First-principles data

Task: estimate the DFT-r2SCAN result for Sc-doped wurtzite AlN with Sc on 50% of cation sites (unstressed, disorder represented by a single Al24Sc24N48 quasirandom cell) (remark: the same calculation in r2SCAN+rVV10 missed its lab check).
Answer: optical dielectric constant normal to the c-axis 5.32 and electronic dielectric constant along [0001] 5.65